Computed values

crystal & space group & case & theory & remark & result \\
\hline
MoIr2 intermetallic & - & (001) thin film, ~11 Å slab cut parallel to the {0001} planes of the hexagonal parent structure & PBEsol & - & length of lattice vector a 2.747 angstrom; b 14.32 angstrom; mean nearest-neighbour (NN) spacing 2.643 angstrom; distance between the outermost atomic planes 8.682 angstrom \\
Sc2GeSe4 & R3m & neutral Sc vacancy (site 2 of 2), 28-atom cell & HSE06+D3(BJ) & - & calculated largest gap near E_F 0.448 eV; calculated E_LUMO − E_HOMO 0.000 eV \\
Zr6C2N & P4_2/mnm & - & PBEsol & - & V/N 16.3 Å3/atom \\
Cu2CdSiS4 & Pmn2_1 & Mn-on-Si substitution, 1/4 substitution & PBEsol & - & ΔE_sub 1.14 eV \\
stannite CZTS & - & Mn-on-Cu substitution, with 25% manganese & WC & doubtful: the moment doesn't fit the electron count, so bands are partly filled on this k-mesh & calculated E_LUMO − E_HOMO 0.000 eV \\
Cs2HfBr5I & I4mm & - & GW (G0W0 from HSE06) & - & calculated band gap E_g 5.26 eV \\
beta-platinum dioxide & - & - & PBEsol & - & calculated min. direct gap 0.876 eV \\
Ba2PdAg3Bi4 intermetallic & P-4m2 & Mg-on-Ag substitution (4-fold site), with 8.33% magnesium & r2SCAN & - & length of lattice vector a 4.970 angstrom; c 11.68 angstrom; doped-site bond distance d_avg, averaged over the 4 nearest neighbours 2.885 angstrom; ΔV/V (per-atom volumes) 0.303 % \\
Hg4BiS2Cl5 & P21 & Cd substituting for Hg (site 2 of 4), 1 in 8 & r2SCAN & - & ΔE_sub -1.05 eV \\
Ni3InSnSe2 & R-3m & - & vdW-DF-cx & - & average DOS within approximately ±0.4 eV of the Fermi level 0.541 states/eV per atom \\
Ti2V5W5 intermetallic & P3m1 & - & WC & - & average DOS within approximately ±0.4 eV of the Fermi level 1.209 states/eV per atom \\
magnesium mercury zinc sulfide Mg2Hg2ZnS5 & Cm & neutral antisite Hg on the S sublattice (next to 1 Hg and 3 Mg), vs. pure elements, 30 atoms/cell & r2SCAN & doubtful: two programs disagree under PBEsol & formation energy 3.86 eV \\
cesium rubidium platinum carbide CsRbPtC2 & P3m1 & - & r2SCAN & - & V/N 27.9 Å3/atom \\
tantalum tungsten germanide TaWGe & P-62m & (10-10) face, 18.3 Å thick layer & optB88-vdW & - & average DOS within approximately ±0.2 eV of the Fermi level 0.488 states/eV per atom \\
NaAg2TlSe2 & P-3m1 & - & HISS+SOC & - & calculated band gap E_g 0.92 eV \\
Fe6Co4PdNi intermetallic & P4mm & Mn-on-Fe substitution (site 6 of 6), with 8.33% manganese & PBEsol & - & length of lattice vector a 2.758 angstrom; c 18.02 angstrom; doped-site bond distance d_avg, averaged over the 14 nearest neighbours 2.587 angstrom; ΔV/V (per-atom volumes) 0.442 % \\